## half-Heusler LiAlSi
PBEsol+D3(BJ) results
lowest zone-centre optic mode frequency (negative when imaginary): 363.5 1/cm

## rhombohedral AlBNP (R3m, rhombohedral)
PET-OMAD-S (machine-learned potential) results
volume per atom: 11.4 Å3/atom

## cubic zirconium carbide (Fm-3m, cubic), in the TiC lattice
r2SCAN results
calculated energy band gap: 0.00 eV

## NaHF2 (R-3m), at 6 GPa
LDA results
remark: without LO-TO splitting
ω_max(Γ): 2004 1/cm
measured: NaHF2 (R-3m) at ambient pressure: highest zone-centre phonon = 1500 cm⁻¹ (A2u, HF2 asymmetric stretch, broad band, vibrational and neutron spectroscopy)